Computed values

With HSE06 hybrid DFT, we obtain for AgHf(001) surface [P4/nmm] (film thickness 13.1 Å) a calculated bandgap of 0.0 eV.
Calculations on a (110) slab of MgZn$_2$Zr (thickness ≈ 12 Å, Ag substituted for the outermost Mg) with HSE12s yield a calculated bandgap of 0.0 eV.
Calculations on Ba4HfZrO8 [Cmmm] with HSE06 hybrid DFT yield a heat of formation of -3.3 eV per atom.
With r²SCAN+D4, we obtain for a neutral O interstitial in Ba3InS4Cl [I4/mcm] (36-atom cell, from the pure elements) (remark: doubtful: it includes the strain energy of another functional's geometry) a formation energy of -0.9 eV.